Calculated properties

HSE06 gives Pb on Zn's site in wurtzite ZnO (P63mc) (charge +1, spin 1/2, about C3v symmetry, nucleus: Zn with 4 O at 1.96 to 2.02 Å, 5.19 Å from the atom with the most spin) (remark: the isotropic part lacks core polarization) an isotropic hyperfine coupling constant of ⁶⁷Zn of 0.96 MHz and a ⁶⁷Zn anisotropic hyperfine constant b (A∥ = a + 2b) of 0.16 MHz.